First-principles data

With r²SCAN+rVV10, we obtain for (cyclopentadienyl)tris(dimethylamido)hafnium adsorbed on a full inhibitor layer of ethanol (bound by EtOH → C2H5O* + ½ H2; 4.7 per nm²) on bare Cu(111) surface (1.48 nm² cell) a shortest hydrogen–copper distance, from the molecule to the surface of 2.83 Å, an elevation of the precursor's Hf above the highest non-hydrogen atom of the undisturbed layer of 3.0 Å and a q_Bader of the adsorbed molecule of -0.01 e.